Computed values

Crystal & Symmetry & Theory & Result \\
\hline
SnGeSe3 & P-31m & r²SCAN+rVV10 & average atomic basin volume of tin from Bader analysis 20.9 Å^3; average atomic basin volume of germanium from Bader analysis 16.4 Å^3; average atomic basin volume of selenium from Bader analysis 30.9 Å^3 \\
Na3Tl3MnI8 & R-3m & r²SCAN+U+rVV10 & average atomic basin volume of sodium from Bader analysis 10.2 Å^3; average atomic basin volume of thallium from Bader analysis 33.7 Å^3; average atomic basin volume of manganese from Bader analysis 14.3 Å^3; average atomic basin volume of iodine from Bader analysis 51.1 Å^3 \\